Formula; Symmetry; Case; Theory; Remark; Result
amorphous SiO2 with an areal fluorine density of 4.1 atoms/nm²; -; etch step (*O)2SiF2 + CF3(g) → (*O)SiF2(CF3) + *O• (CF3• breaking the Si-O back bond, from the Si side), at a site with one Si that starts bonded to F at 1.56, F at 1.58, O at 1.60 and O at 1.61 Å, whose 1.61 Å bond breaks, 1.45 nm² cell; HSE06-D3(BJ)//r²SCAN+rVV10; "one edge is a state of the slab's back; one patch of a glass that a learned potential made; one site of one small amorphous model; the surface is metastable, as it has a lower form"; "calculated thin-slab energy gap before the reaction step, taking surface states into account 7.63 eV; energy of the highest occupied state of the initial slab, referenced to vacuum -9.82 eV; lowest unoccupied level of the slab relative to the vacuum level before reaction -2.19 eV; calculated thin-slab energy gap at the reaction saddle point, taking surface states into account 2.48 eV; calculated gap between the highest occupied and lowest unoccupied levels of the thin slab with adsorbed products, including surface states 3.35 eV"
fcc Cu Σ9 (114)[1-10] symmetrical tilt grain boundary with S impurity; -; one solute atom per 1.08 nm²; RPBE; only its sign in r2SCAN was checked against measurements; Rice-Wang strengthening energy per solute atom (positive = strengthening, negative = embrittling), solute in its most stable site on either fracture surface -1.80 eV
gas-phase reaction NH3 + Si(OH)3(Si(OH)3) → SiH(OH)3 + Si(OH)3(NH2); -; "second reactant: a molecular model of an oxygen vacancy, which is an Si-Si bond; surface modeled: silica"; transition-state theory with Eckart tunneling on ωB97M-V//ωB97X-D3(BJ); "not checked against measurements; another of the model's groups binds in the highest saddle, which may lie too low; one step's saddle wasn't found in DFT"; "log10(k∞/cm³ molecule⁻¹ s⁻¹) at 100 °C -25.6; log10(k∞/cm³ molecule⁻¹ s⁻¹) at 200 °C -23.2; log10(k∞/cm³ molecule⁻¹ s⁻¹) at 300 °C -21.6; log10(k∞/cm³ molecule⁻¹ s⁻¹) at 400 °C -20.5"
Nb; Im-3m; Hf on Nb's site at the coherent twin boundary on (112), after sliding sideways from the ideal structure; RPBE on r²SCAN geometries; not checked against measurements; segregation energy at the site closest to the fault plane (negative = bound) -0.126 eV
COH* dissociation into OH* and C* on the Al-terminated RuAl(100) surface; -; -; optB88-vdW//rev-vdW-DF2; not checked against measurements; surface reaction energy ΔE, each adsorbate in its own cell -1.53 eV
gaseous Ca(O2CH); -; name: (formato)calcium; ωB97M-V//ωB97X-D3(BJ); -; "Ca 4s character of the added electron's orbital in the geometry-optimised anion 82 %; fraction of the relaxed anion's excess-electron orbital outside the occupied free-atom shells 14 %; rms radius of the anion orbital holding the extra electron after geometry relaxation 2.9 angstrom"
Cl/Si(001)-(2×1), Cl-covered everywhere but the reaction site; -; reaction H* + H* → H2(g) (recombinative desorption) at the two atoms of one dimer (Ge-H and Ge-H), 2.36 nm² cell; r²SCAN+rVV10; -; "transition-state interatomic distance of the H–H bond made in the reaction 1.04 angstrom; TS bond length of the shorter of the two Ge–H bonds that are cleaved 1.72 angstrom; TS bond length of the longer of the two Ge–H bonds that are cleaved 1.99 angstrom; lower bound on the imaginary frequency of the transition state 1171 cm-1"
amorphous InGaZnO_x (In/Ga/Zn molar ratio 5/1/6); -; "O atom (bonded to 2 In and 2 Zn; 2.95 Å from the defect) at an O vacancy (charge 0; the missing O was bonded to 2 In, 1 Ga and 1 Zn; nearest metals Ga at 1.6 Å, In at 1.8 Å, Zn at 2.3 Å, In at 2.7 Å and In at 3.5 Å)"; r²SCAN; "not checked against measurements; a learned potential made the glass; with the core hole its sign may differ"; "initial-state O 1s core-level binding energy shift relative to the O average in the defect-free film -0.32 eV; O 1s binding energy shift in the initial-state approximation, relative to the same atom without the defect -0.17 eV"
amorphous Ga-Zn oxide (Ga:Zn = 5:1); -; "O atom (neighbours Ga at 1.80 Å (which has 4 O), Ga at 1.83 Å (3 O); 2.41 Å from the defect) at an O vacancy (charge +1; the missing O was bonded to 3 Ga; nearest metals Ga at 1.8 Å, Ga at 2.1 Å, Ga at 2.6 Å, Ga at 3.1 Å and Ga at 3.1 Å)"; HSE06 on r²SCAN geometries; "a learned potential made the glass; this form is never the stable one in HSE06"; "atomic s spin population ρs in the PAW sphere 0.008 electrons; l = 1 projected spin population in the atom's PAW augmentation sphere 0.085 electrons"
Ge2 Ni1 Y1; Cmcm; r2SCAN structure, axes a < c < b; r²SCAN; -; "a-axis ρ₀λ figure of merit in the constant-mean-free-path approximation 12.8 ×10⁻¹⁶ Ω m²; b-axis ρ₀λ figure of merit in the constant-mean-free-path approximation 22.6 ×10⁻¹⁶ Ω m²; resistivity–mean free path product for transport along c, constant-λ approximation 12.5 ×10⁻¹⁶ Ω m²; ρλ product (constant mean free path, from the direction-averaged conductivity) 14.8 ×10⁻¹⁶ Ω m²"
Ga2O3 with an amorphous structure; -; Ga atom (bonded to 5 O at 1.88 to 2.01 Å) (the 2nd highest in coupling of 3 such), defect-free, quenched sample 3; HSE06 on r²SCAN geometries; "such values missed their lab check; a learned potential made the glass"; C_Q(⁷¹Ga) 16.4 MHz
baddeleyite-type hafnium oxide; -; Hf vacancy paired with Si on the Hf site, charge -4, C1 symmetry, local vibrational mode: the 3rd highest of 3, mainly a stretch of O-Si; PBEsol at r²SCAN's lattice; "its lab check passed, but had no case like this; may lie within the host's longitudinal optical band"; ω_harm 841 cm-1